DFT results

compound  space group  system  functional  result
BiSe2 (bismuth selenide)  C2/m  -  AMSET without the carriers' screening of phonons (r²SCAN's bands fitted to HSE06's, with spin-orbit coupling)  p-type carrier mobility at 900 K computed with AMSET 17 cm²/Vs; AMSET-calculated p-type power factor maximized over carrier concentration at 900 K 15.9 μW/(cm K²); thermoelectric power from AMSET for 10¹⁹ holes/cm³ at 900 K 413 μV/K; peak p-type ZT at 900 K with an assumed lattice thermal conductivity 0.87; hole drift mobility along the second-best axis at T = 900 K from AMSET 25 cm²/Vs; inverse hole lifetime due to polar phonons in the impurity-free crystal at 900 K 216.0 per ps
chalcopyrite CdGeP2  -  -  AMSET without the carriers' screening of phonons (r²SCAN's bands fitted to HSE06's, with spin-orbit coupling)  p-type carrier mobility at 900 K computed with AMSET 41 cm²/Vs; AMSET-calculated p-type power factor maximized over carrier concentration at 900 K 40.0 μW/(cm K²); thermoelectric power from AMSET for 10¹⁹ holes/cm³ at 900 K 448 μV/K; peak p-type ZT at 900 K with an assumed lattice thermal conductivity 1.46; hole drift mobility along the second-best axis at T = 900 K from AMSET 38 cm²/Vs; inverse hole lifetime due to polar phonons in the impurity-free crystal at 900 K 69.5 per ps
TiSnO4 (titanium tin oxide)  Cmmm  -  AMSET without the carriers' screening of phonons (r²SCAN's bands fitted to HSE06's, with spin-orbit coupling)  p-type carrier mobility at 900 K computed with AMSET 1 cm²/Vs; AMSET-calculated p-type power factor maximized over carrier concentration at 900 K 2.1 μW/(cm K²); thermoelectric power from AMSET for 10¹⁹ holes/cm³ at 900 K 473 μV/K; peak p-type ZT at 900 K with an assumed lattice thermal conductivity 0.16; hole drift mobility along the second-best axis at T = 900 K from AMSET 1 cm²/Vs; inverse hole lifetime due to polar phonons in the impurity-free crystal at 900 K 852.6 per ps
Ba2GeAs2  P2_1/c  -  AMSET without the carriers' screening of phonons (r²SCAN's bands fitted to HSE06's, with spin-orbit coupling)  p-type carrier mobility at 900 K computed with AMSET 4 cm²/Vs; AMSET-calculated p-type power factor maximized over carrier concentration at 900 K 4.5 μW/(cm K²); thermoelectric power from AMSET for 10¹⁹ holes/cm³ at 900 K 445 μV/K; peak p-type ZT at 900 K with an assumed lattice thermal conductivity 0.35; hole drift mobility along the second-best axis at T = 900 K from AMSET 4 cm²/Vs; inverse hole lifetime due to polar phonons in the impurity-free crystal at 900 K 319.9 per ps
Ga2TeS2  I4_1md  -  AMSET without the carriers' screening of phonons (r²SCAN's bands fitted to HSE06's, with spin-orbit coupling)  p-type carrier mobility at 900 K computed with AMSET 1 cm²/Vs; AMSET-calculated p-type power factor maximized over carrier concentration at 900 K 3.6 μW/(cm K²); thermoelectric power from AMSET for 10¹⁹ holes/cm³ at 900 K 574 μV/K; peak p-type ZT at 900 K with an assumed lattice thermal conductivity 0.29; hole drift mobility along the second-best axis at T = 900 K from AMSET 1 cm²/Vs; inverse hole lifetime due to polar phonons in the impurity-free crystal at 900 K 417.9 per ps
LaPaS4 (lanthanum protactinium sulfide)  R-3m  -  AMSET without the carriers' screening of phonons (r²SCAN's bands fitted to HSE06's, with spin-orbit coupling)  p-type carrier mobility at 900 K computed with AMSET 2 cm²/Vs; AMSET-calculated p-type power factor maximized over carrier concentration at 900 K 15.1 μW/(cm K²); thermoelectric power from AMSET for 10¹⁹ holes/cm³ at 900 K 614 μV/K; peak p-type ZT at 900 K with an assumed lattice thermal conductivity 1.01; hole drift mobility along the second-best axis at T = 900 K from AMSET 2 cm²/Vs; inverse hole lifetime due to polar phonons in the impurity-free crystal at 900 K 430.0 per ps
Sr4PdO6 (strontium palladium oxide)  R-3c  -  AMSET without the carriers' screening of phonons (r²SCAN's bands fitted to HSE06's, with spin-orbit coupling)  p-type carrier mobility at 900 K computed with AMSET 0.0 cm²/Vs; AMSET-calculated p-type power factor maximized over carrier concentration at 900 K 1.2 μW/(cm K²); thermoelectric power from AMSET for 10¹⁹ holes/cm³ at 900 K 575 μV/K; peak p-type ZT at 900 K with an assumed lattice thermal conductivity 0.10; hole drift mobility along the second-best axis at T = 900 K from AMSET 0.0 cm²/Vs; inverse hole lifetime due to polar phonons in the impurity-free crystal at 900 K 1114.9 per ps
Zn3In2Te6  C2  temperature: 900, bands: hse06, carriers: holes, doping: 19  AMSET without the carriers' screening of phonons (r²SCAN's bands fitted to HSE06's, with spin-orbit coupling)  p-type carrier mobility at 900 K computed with AMSET 17 cm²/Vs; hole drift mobility along the second-best axis at T = 900 K from AMSET 17 cm²/Vs; fraction of hole scattering due to polar phonons in the pure crystal at 900 K 91 %; inverse hole lifetime due to polar phonons in the impurity-free crystal at 900 K 148.5 per ps; AMSET carrier mobility at a p-type doping level of 10¹⁹ cm⁻³ and T = 900 K 15 cm²/Vs; AMSET electrical conductivity at 900 K for a hole concentration of 10¹⁹ cm⁻³ 24 S/cm